Simulation summary

Within r2SCAN + spin-orbit coupling, Mn₂Pd₃Zn in P2/m is found to have an orbital moments (spins along [1 0 −0.70], Mn) of 0.011 μB and an orbital moments (spins along b, Mn) of 0.011 μB.

WFe₂Ni₂ in C2/m was studied in r2SCAN + spin-orbit coupling, where its orbital moments (spins along [1 0 0.94], W) equals 0.032 μB, its orbital moments (spins along [1 0 0.94], Fe) equals 0.059 μB, its orbital moments (spins along [1 0 0.94], Ni) equals 0.028 μB, its orbital moments (spins along [0.03 0 1], W) equals 0.017 μB, its orbital moments (spins along [0.03 0 1], Fe) equals 0.065 μB and its orbital moments (spins along [0.03 0 1], Ni) equals 0.027 μB.

Within r2SCAN + spin-orbit coupling, Li₂EuHfF₈ in I-4 is found to have an orbital moments (spins along c, Eu) of -0.010 μB and an orbital moments (spins along [110], Eu) of -0.020 μB.

Within r2SCAN + spin-orbit coupling, CuCrTiS₄ in Cm is found to have an orbital moments (spins along b, Cr) of -0.017 μB and an orbital moments (spins along [1 0 0.06], Cr) of -0.018 μB.